{"formula": "HfMnAl", "sg": "Imma, no. 74", "xc": "r2SCAN", "elastic shear modulus [GPa]": 87, "Young's modulus E [GPa]": 207}
{"formula": "Hg₂Cd₃SeS₄", "sg": "I4̄m2, no. 119", "xc": "r2SCAN", "elastic shear modulus [GPa]": 15, "Young's modulus E [GPa]": 42}
{"formula": "RbKS", "sg": "F-43m", "xc": "r2SCAN+rVV10", "elastic shear modulus [GPa]": 8, "Young's modulus E [GPa]": 21}
{"formula": "Hf₂CN", "sg": "R3̄m, no. 166", "xc": "r2SCAN", "elastic shear modulus [GPa]": 199, "Young's modulus E [GPa]": 477}
{"formula": "γ-Nb4N3", "sg": "I4/mmm", "xc": "PBEsol", "elastic shear modulus [GPa]": 154, "Young's modulus E [GPa]": 395}
{"formula": "CsLi2Bi", "sg": "Pmmn", "xc": "r2SCAN+rVV10", "elastic shear modulus [GPa]": 10, "Young's modulus E [GPa]": 24}
{"formula": "TiFePd₆", "sg": "P4/mmm, no. 123", "xc": "r2SCAN", "elastic shear modulus [GPa]": 82, "Young's modulus E [GPa]": 214}
{"formula": "ZrSi2-type hafnium digermanide", "xc": "r2SCAN", "elastic shear modulus [GPa]": 74.3, "Young's modulus E [GPa]": 185}